DFT results

amorphous In-Ga-Zn oxide (In:Ga:Zn = 1:3:6), O atom (bonded to 1 In, 1 Ga and 1 Zn at 1.83 to 2.11 Å), defect-free, quenched sample 3 | HSE06 on r²SCAN geometries (remark: such values missed their lab check; a learned potential made the glass) | ¹⁷O NMR quadrupolar coupling parameter C_Q 5.09 MHz
aqueous oxidation of the Si-Si bond of SiH2(OH)-Si(SiH3)2GeH3 (a cluster model of SiGe) by peracetic acid, reactants plus 3 explicit H2O, etchant conc. 1 M, multistep oxidative route | ωB97M-V/C-PCM//B3LYP-D4 (remark: this method missed its lab check) | relative Gibbs energy of the pre-reactive complex (25 °C, separated reactants as zero) 26.7 kJ mol⁻¹ | Gibbs free energy difference ΔG at 25 °C of transition state 1 (Si-O formation accompanied by H transfer) with respect to the sum of the isolated reactants 100.5 kJ mol⁻¹ | free energy ΔG of the reaction intermediate referenced to infinitely separated reactants (adduct, 25 °C) 76.6 kJ mol⁻¹ | G(TS2) − G(separated reactants) at 25 °C (TS2: Si–O formation, Si–Si and O–O cleavage) 89.8 kJ mol⁻¹ | relative Gibbs energy of the post-reaction complex (25 °C, separated reactants as zero) -481.8 kJ mol⁻¹
free pair of neutral argon and lanthanum atoms, lowest-energy state found, zero impact parameter, as a function of c.m. collision energy | scalar-relativistic Hartree-Fock (remark: not checked against measurements) | minimum interatomic separation R_min in a collision at 1 eV 2.642 Å | minimum interatomic separation R_min in a collision at 3 eV 2.283 Å | minimum interatomic separation R_min in a collision at 10 eV 1.894 Å | minimum interatomic separation R_min in a collision at 30 eV 1.542 Å | minimum interatomic separation R_min in a collision at 100 eV 1.176 Å | minimum interatomic separation R_min in a collision at 300 eV 0.873 Å
substitutional As impurity at a lattice site 2.2 Å beneath the (110) surface of W | BEEF-vdW on rescaled rev-vdW-DF2 geometries (remark: the same calculation in rev-vdW-DF2 missed its lab check on pure metals) | substitutional impurity formation energy (μ_As set by gaseous AsH₃ minus 3/2 H₂, μ_W by bulk solid W) 1.24 eV | E_segr from a like site at 4.4 Å depth to this site (negative if exothermic) 0.20 eV
amorphous In-Ga-Zn oxide (In:Ga:Zn = 1:4:1), Ga atom (bonded to 4 O at 1.83 to 1.89 Å) (the highest in coupling of 3 such), defect-free, quenched sample 2 | r²SCAN with semicore states (remark: such values missed their lab check; a learned potential made the glass) | C_Q(⁷¹Ga) 27.9 MHz
Si dangling bond, Si_3 backbonds, near the SiO₂/Si₀.₇₅Ge₀.₂₅(001) interface with Si₀.₇₅Ge₀.₂₅ pseudomorphic to Si, 0.8 Å into the Si0.75Ge0.25 from interface 2, total charge 0, reaction: Si• + NH3 → Si-NH2 + H | HSE06 (remark: one path at one site in one model; the bonds that change differ from those named; the released atom ends up bonded, not free; the products have a lower arrangement; not checked against measurements) | EFS relative to neutral DB + NH₃(g) 0.67 eV
L12 MgAg₃ | r²SCAN + spin-orbit coupling + Boltzmann transport (remark: the same calculation in r2SCAN missed its lab check) | resistivity due to electron-phonon scattering at 295 K 3.07 μΩ cm | resistivity due to electron-phonon scattering at 373 K 3.91 μΩ cm | resistivity due to electron-phonon scattering at 673 K 7.19 μΩ cm
CH₃C(O)₂CHC(CH₃)O adsorbed on the Ir(111) surface | rev-vdW-DF2 | q_Bader(ads) -0.95 e | work function change upon adsorption at one adsorbate per 1.03 nm² -1.02 eV | ω_max of the adsorbate (harmonic) 3062 cm-1
loss of one H atom from adsorbed CHNC(CH₃)NC to the Rh(111) surface, leaving CNC(CH₃)NC* and H* | rev-vdW-DF2 (remark: this method missed its lab check; no saddle, as the path falls straight to the products) | peak energy of the proposed reaction pathway with respect to the adsorbed reactant 0.79 eV
SiH3N(CH3)2 adsorbed on Mo/Si-terminated tetragonal MoSi2(110) | detailed balance with unit sticking on optB88-vdW//rev-vdW-DF2 (remark: the same calculation in rev-vdW-DF2 missed its lab check on binding energies; some starts fell apart, so it may be short-lived) | lg(k_des/s⁻¹) at T = 200 °C 0.4 | lg(k_des/s⁻¹) at T = 300 °C 3.5 | lg(k_des/s⁻¹) at T = 400 °C 5.6
oxygen vacancy (V_O) close to the interface between amorphous HfO₂ and amorphous SiO₂, site in the amorphous HfO₂ film, 2.7 Å off interface 1, CN = 3 (Hf) | HISS (remark: one site in one model; includes a wider rearrangement of the stack; not converged with the cell's size; a lower structure may be missing; the same calculation in HSE06 missed its lab check) | ε(+2/+1) − E_VBM, a-HfO₂ 4.66 eV
In₂O₃ in the amorphous phase, In atom (bonded to 5 O; to 6 O without the defect; 2.69 Å from the defect) at an O vacancy (charge +2; the missing O was bonded to 3 In; nearest metals In at 2.5 Å, In at 2.7 Å, In at 2.8 Å, In at 2.9 Å and In at 3.6 Å) | r2SCAN (remark: such values missed their lab check, which had only other elements; a learned potential made the glass) | QCC C_Q for In-115 308 MHz | EFG asymmetry parameter η 0.45
amorphous 4:1:1 indium-gallium-zinc oxide, In atom (neighbours O at 2.07, 2.09, 2.18 and 2.31 Å; H at 1.91 Å; nearest metal In at 3.33 Å; 1.91 Å from the defect) at interstitial H (charge -1; as H on metal; nearest metals In at 1.9 Å, In at 2.0 Å, Ga at 2.8 Å, In at 3.0 Å and In at 3.1 Å) | LAK ΔSCF on r²SCAN geometries (remark: not checked against measurements; a learned potential made the glass; usually not the lowest form at this charge; without the cell's charged background, about 0.2 eV higher per unit of positive charge) | In 3d XPS binding energy shift vs. the mean over In atoms in the defect-free film -0.25 eV
amorphous In-Ga-Zn oxide (In:Ga:Zn = 1:2:1), Ga atom (bonded to 4 O; 3.06 Å from the defect) (the higher in coupling of 2 such) at interstitial H (charge +1; as a hydroxyl; nearest metals Ga at 2.4 Å, Ga at 2.4 Å, Zn at 2.4 Å, Ga at 2.7 Å and Zn at 2.8 Å) | LAK on r²SCAN geometries (remark: such values missed their lab check; a learned potential made the glass) | C_Q(⁷¹Ga) 23.0 MHz
Cl atom elimination from GeH₂Cl upon gas-phase electron capture to leave the GeH₂⁻ anion | r²SCAN-D4//ωB97X-D3(BJ) (remark: not checked against measurements) | thermodynamic energy threshold E_thr at 0 K 1.97 eV
vapor-phase abstraction reaction of MoOCl₃ with hydrogen atoms producing MoOCl₂ and HCl | transition-state theory with Eckart tunneling on ωB97M-V//ωB97X-D3(BJ) (remark: not checked against measurements) | log₁₀ of the rate coefficient in cm³ molecule⁻¹ s⁻¹ at 100 °C in the high-pressure limit -14.1 | log₁₀ of the rate coefficient in cm³ molecule⁻¹ s⁻¹ at 200 °C in the high-pressure limit -13.4 | log₁₀ of the rate coefficient in cm³ molecule⁻¹ s⁻¹ at 300 °C in the high-pressure limit -12.9 | log₁₀ of the rate coefficient in cm³ molecule⁻¹ s⁻¹ at 400 °C in the high-pressure limit -12.5
MoBr₄(g) + 2 HCHO(g) → Mo(s) + 2 CO(g) + 4 HBr(g) | r²SCAN+rVV10//rev-vdW-DF2 (remark: this method missed its lab check, putting depositions too far uphill) | electronic contribution to the reaction energy 2.15 eV | reaction Gibbs energy at 200 °C with all gaseous species at partial pressures of 1 bar -0.03 eV | reaction Gibbs energy at 300 °C with all gaseous species at partial pressures of 1 bar -0.41 eV | reaction Gibbs energy at 400 °C with all gaseous species at partial pressures of 1 bar -0.78 eV
amorphous HfO₂ surface at a coverage of 6.7 OH per nm², Xe atom (bonded to 2 F) of intact adsorbed XeF2, coverage 0.84 × 10¹⁴ cm⁻² | r²SCAN+rVV10 (remark: one small patch, and a learned potential made the glass; at best metastable, as a reacted form is lower) | length of the shortest xenon–fluorine bond 1.99 Å | largest bonded Xe–F distance 2.04 Å | z coordinate relative to the highest non-hydrogen atom of the slab without adsorbate -0.2 Å
gas-phase dissociative electron attachment e⁻ + ZrCl4(OMe2) → ZrCl3(OMe2) + Cl⁻ | B2GP-PLYP-D3(BJ)//ωB97X-D3(BJ) (remark: not checked against measurements) | thermodynamic energy threshold E_thr at 0 K 1.27 eV
amorphous Si3N4 with 4.3 NH2 and 4.3 NH per nm², F atom (bonded to B; one of 3 alike) of intact adsorbed BF3, coverage 0.86 per nm² | PBEsol ΔSCF on r²SCAN+rVV10 geometries (remark: its lab check passed, but had no case like this; one small patch, and a learned potential made the glass; the surface is metastable, as it has a lower form) | BE(F 1s) relative to E_vac of the surface prior to adsorption (single-line experimental calibration) 690.08 eV
gaseous InMe2(OPh)⁺, doublet, cation of: dimethyl(phenoxo)indium | ωB97X-D3(BJ) | Hirshfeld spin population on the phenoxo ligand 0.99
gaseous Sb(NMe2), name: (dimethylamido)antimony | binary-encounter-Bethe (BEB) theory on Hartree-Fock orbitals with an ωB97M-V threshold (remark: not checked against measurements; a ground state's spin is unsure) | total ionisation cross section σ_ion for 8 eV electrons 0.215 Å² | total ionisation cross section σ_ion for 10 eV electrons 0.903 Å² | total ionisation cross section σ_ion for 12 eV electrons 1.82 Å² | total ionisation cross section σ_ion for 15 eV electrons 3.27 Å² | total ionisation cross section σ_ion for 20 eV electrons 5.95 Å² | total ionisation cross section σ_ion for 30 eV electrons 9.63 Å²
the gas-phase oxygen transfer WO3 + CO → WO2 + CO2 | ωB97M-V//ωB97X-D3(BJ) (remark: this method missed its lab check on transition metals' reaction enthalpies; spin-contaminated) | enthalpy change of the reaction at 298 K 42.9 kJ mol⁻¹ | ΔrG(100 °C, 1 bar) 43.1 kJ mol⁻¹ | ΔrG(200 °C, 1 bar) 43.4 kJ mol⁻¹ | ΔrG(300 °C, 1 bar) 43.8 kJ mol⁻¹ | ΔrG(400 °C, 1 bar) 44.3 kJ mol⁻¹
Sr adatom on free-standing 1H-WS₂ monolayer with a W monovacancy | HSE06+rVV10 on r²SCAN+rVV10 geometries (remark: not checked against measurements; leaving the opening costs more) | barrier to cross the sheet from its landing position 1.10 eV